A self-localized hole in perovskite CaTiO3 (Pnma) was studied in DFT (r2SCAN) (remark: By its imaginary polar vibration the perfect crystal would distort at 0 K, and these numbers are for the undistorted form), where its energy gain upon self-trapping equals 0.49 eV, its level energy relative to the VBM (E − E_VBM) equals 1.44 eV, its lattice distortion energy equals 0.95 eV and its hopping energy barrier E_hop equals 0.07 eV.
A self-localized hole in Tl2GeSe3 (P-1) was studied in r²SCAN+rVV10 (remark: no self-trapped carrier was found), where its energy gain upon self-trapping equals 0.00 eV.
A self-trapped electron in Sn3O4 (P42/mbc) was studied in DFT (r2SCAN) (remark: no self-trapped carrier was found), where its energy gain upon self-trapping equals 0.00 eV.
Within r²SCAN+rVV10, a small electron polaron in double perovskite Cs2NaErCl6 is found to have an energy gain upon self-trapping of 0.45 eV, a depth of the level below the bottom of the conduction band of 1.18 eV and a lattice distortion energy of 0.73 eV.
A self-localized hole in Pt2SnS6 (C2/m) was studied in r²SCAN+rVV10 (remark: no self-trapped carrier was found), where its energy gain upon self-trapping equals 0.00 eV.
Within DFT (r2SCAN), a small electron polaron in BaTe4O9 (C2/c) is found to have an energy gain upon self-trapping of 1.04 eV, a depth of the level below the bottom of the conduction band of 2.74 eV, a lattice distortion energy of 1.70 eV and a hopping energy barrier E_hop of 0.43 eV.
A small electron polaron in Ti2Ru3As2 (R3m) was studied in DFT (r2SCAN) (remark: no self-trapped carrier was found), where its energy gain upon self-trapping equals 0.00 eV.
A small electron polaron in La3InO6 (Cmc21) was studied in DFT (r2SCAN), where its energy gain upon self-trapping equals 0.26 eV, its depth of the level below the bottom of the conduction band equals 1.56 eV and its lattice distortion energy equals 1.30 eV.